DFT results

ErPt<sub>2</sub> Laves phase, Zr on the Er site (ZrEr), 1 in every 8 substituted by r2SCAN meta-GGA (remark: not the ground state) -> spin polarisation near the Fermi level -60.80 %, largest spin moment on one atom 2.771 μB
MnPt2Zn8 [Immm], (010) surface, 3.5 Å film by GGA-PBEsol (remark: not the ground state; doubtful) -> spin polarisation near the Fermi level -32.05 %
EuPdP [P63/mmc], (11-20) surface, 6.2 Å film by GGA-PBEsol -> spin polarisation near the Fermi level 62.85 %, largest spin moment on one atom 6.675 μB
Heusler MnCo2Si [Fm-3m], Sc substituting for Co, 1 in 16 by r2SCAN meta-GGA (remark: doubtful: the average over energy may be far from the value at the Fermi level itself, and can even change the other way) -> spin polarisation near the Fermi level 78.90 %
Co4PtNi2 [R3m], (11-20) surface, 6.4 Å film by EV93 (remark: doubtful) -> spin polarisation near the Fermi level -74.00 %
rhombohedral perovskite LaNiO<sub>3</sub>, vanadium on the Ni site, 12.5% V doping by r2SCAN meta-GGA -> spin polarisation near the Fermi level 90.85 %, net spin moment of the cell 9 μB, largest spin moment on one atom 1.390 μB
Ba1 F1 Mn1 P1 [P4/nmm, No. 129], neutral vacancy on the F sublattice (VF), 32-site supercell by r2SCAN meta-GGA (remark: doubtful: the average over energy may be far from the value at the Fermi level itself, and can even change the other way) -> spin polarisation near the Fermi level -55.50 %
Co3 Fe1 Ga2(1 0 1) slab [P4/mmm, No. 123], 5.4 Å thin film by r2SCAN meta-GGA (remark: doubtful) -> spin polarisation near the Fermi level -15.36 %
EuCuGa3 [I4mm], (100) surface, 4.2 Å film by r2SCAN meta-GGA (remark: not the ground state) -> spin polarisation near the Fermi level 27.80 %, largest spin moment on one atom 6.941 μB
Cr1 N5 Nb2 Ta2(1 1 0) slab [I4mm, No. 107], 6.5 Å thin film by r2SCAN meta-GGA (remark: not the ground state) -> spin polarisation near the Fermi level 2.31 %, largest spin moment on one atom 3.015 μB
Co1 Fe2 Mn1 Ni2(1 1 0) slab [P4mm, No. 99], 5.2 Å thin film by GGA-PBEsol (remark: doubtful) -> spin polarisation near the Fermi level -33.98 %
AuCu I, Co on the Cu site (CoCu), 1 in every 16 substituted by optB88-vdW (remark: doubtful) -> spin polarisation near the Fermi level -25.76 %